According to r²SCAN+rVV10, monoclinic Cs6Au3HBr2 in C2/m, No. 12 has an average volume of cesium atoms by Bader partitioning of 41.0 Å3, an average volume of gold atoms by Bader partitioning of 50.7 Å3, an average volume of hydrogen atoms by Bader partitioning of 24.7 Å3 and an average volume of bromine atoms by Bader partitioning of 47.1 Å3. According to DFT-r2SCAN, tetragonal LaFeTh2N5 in I4/mcm, No. 140 has an average volume of lanthanum atoms by Bader partitioning of 19.4 Å3, an average volume of iron atoms by Bader partitioning of 9.0 Å3, an average volume of thorium atoms by Bader partitioning of 17.4 Å3 and an average volume of nitrogen atoms by Bader partitioning of 13.6 Å3. According to DFT-r2SCAN, orthorhombic Ce2Ni2Zn in Immm, No. 71 has an average volume of cerium atoms by Bader partitioning of 20.9 Å3, an average volume of nickel atoms by Bader partitioning of 16.9 Å3 and an average volume of zinc atoms by Bader partitioning of 17.8 Å3. According to r²SCAN+U, Co4InO8 in Cm has an average volume of cobalt atoms by Bader partitioning of 7.3 Å3, an average volume of indium atoms by Bader partitioning of 14.0 Å3 and an average volume of oxygen atoms by Bader partitioning of 11.7 Å3. At the DFT-r2SCAN level, Y6CuAg5 in Immm shows an average volume of yttrium atoms by Bader partitioning of 17.2 Å3, an average volume of copper atoms by Bader partitioning of 26.8 Å3 and an average volume of silver atoms by Bader partitioning of 30.0 Å3. According to DFT-r2SCAN, cubic UCo2Zn20 in Fd-3m, No. 227 has an average volume of uranium atoms by Bader partitioning of 21.2 Å3, an average volume of cobalt atoms by Bader partitioning of 12.8 Å3 and an average volume of zinc atoms by Bader partitioning of 14.4 Å3. At the r²SCAN+rVV10 level, monoclinic LaAgBr4 in C2/m, No. 12 shows an average volume of silver atoms by Bader partitioning of 20.7 Å3, an average volume of lanthanum atoms by Bader partitioning of 21.5 Å3 and an average volume of bromine atoms by Bader partitioning of 37.4 Å3. At the r²SCAN+rVV10 level, tetragonal Ag2Sb3Te3Se2 in I4/mmm, No. 139 shows an average volume of silver atoms by Bader partitioning of 21.2 Å3, an average volume of antimony atoms by Bader partitioning of 26.7 Å3, an average volume of tellurium atoms by Bader partitioning of 35.9 Å3 and an average volume of selenium atoms by Bader partitioning of 28.9 Å3. According to DFT-r2SCAN, monoclinic PbZr3O7 in P2_1/m, No. 11 has an average volume of lead atoms by Bader partitioning of 23.7 Å3, an average volume of zirconium atoms by Bader partitioning of 10.5 Å3 and an average volume of oxygen atoms by Bader partitioning of 15.4 Å3. At the DFT-r2SCAN level, tetragonal Ba2Au2Al6Ge3 in I4mm, No. 107 shows an average volume of barium atoms by Bader partitioning of 26.8 Å3, an average volume of gold atoms by Bader partitioning of 36.0 Å3, an average volume of aluminum atoms by Bader partitioning of 9.5 Å3 and an average volume of germanium atoms by Bader partitioning of 34.7 Å3. At the r²SCAN+rVV10 level, triclinic C25H28N2O12S2 in P1, No. 1 shows an average volume of carbon atoms by Bader partitioning of 9.3 Å3, an average volume of hydrogen atoms by Bader partitioning of 5.4 Å3, an average volume of oxygen atoms by Bader partitioning of 17.6 Å3, an average volume of nitrogen atoms by Bader partitioning of 13.4 Å3 and an average volume of sulfur atoms by Bader partitioning of 5.6 Å3. According to DFT-r2SCAN, Ti10GeBi6 in P-31m has an average volume of titanium atoms by Bader partitioning of 13.1 Å3, an average volume of germanium atoms by Bader partitioning of 24.0 Å3 and an average volume of bismuth atoms by Bader partitioning of 29.9 Å3.